[LAK on r²SCAN+rVV10 geometries] 2H-MoS2 (P63/mmc) with Cl on 1% of the S sites (3.7×10²⁰ cm⁻³), bulk layered crystal, periodic array of neutral dopants, at the undoped r2SCAN+rVV10 lattice, site symmetry m, no spin-orbit coupling (remark: not checked against measurements; another form is close in energy, and other methods may prefer it): majority-spin energy shift due to doping of the lowest-lying state of the split conduction band bottom = -0.033 eV, fraction of the majority-spin conduction-band-edge spectral weight in the lowest of its split levels = 49 %, doping-induced shift of the second-lowest sublevel of the split conduction band edge (majority spin) = 0.010 eV, spectral weight of the second-lowest component of the split conduction band edge, spin majority = 37 %
[TASK on r²SCAN geometries] wurtzite CdS (P63mc) with In on 6.25% of the Cd sites (1.2×10²¹ cm⁻³), periodic array of neutral dopants, at the undoped r2SCAN+rVV10 lattice, no spin-orbit coupling (remark: not checked against measurements; its carriers are neither clearly free nor bound; the conduction band edge is ill-defined): majority-spin energy shift due to doping of the lowest-lying state of the split conduction band bottom = -0.452 eV, fraction of the majority-spin conduction-band-edge spectral weight in the lowest of its split levels = 70 %, doping-induced shift of the second-lowest sublevel of the split conduction band edge (majority spin) = 0.524 eV, spectral weight of the second-lowest component of the split conduction band edge, spin majority = 28 %
[HSE06 on r²SCAN geometries] Zn2SnO4 (P4122) doped to 1.5×10²¹ cm⁻³ with Sb on the Zn sublattice (6.25% of sites), periodic array of neutral dopants, site beside 4 O, at the undoped r2SCAN lattice, site symmetry 2, no spin-orbit coupling (remark: not checked against measurements): change in energy on doping of the lowest level arising from the conduction band edge splitting = -2.175 eV, CB-edge spectral weight in the lowest split level = 32 %, energy of the second-lowest split conduction-band-edge level in the doped crystal relative to the undoped edge = 0.377 eV, spectral weight of the second-lowest CBM-derived level = 66 %
[DFT-r2SCAN] β-Ga2O3:Ta (C2/m) with [Ta] = 3.2×10²¹ cm⁻³ (8.33% of the Ga sites), periodic array of neutral dopants, site beside 6 O, at the undoped r2SCAN lattice, site symmetry m, no spin-orbit coupling (remark: not checked against measurements; dopant states pin the Fermi level, so the carrier count is an estimate): majority-spin energy shift due to doping of the lowest-lying state of the split conduction band bottom = -0.010 eV, fraction of the majority-spin conduction-band-edge spectral weight in the lowest of its split levels = 84 %, doping-induced shift of the second-lowest sublevel of the split conduction band edge (majority spin) = 0.567 eV, spectral weight of the second-lowest component of the split conduction band edge, spin majority = 12 %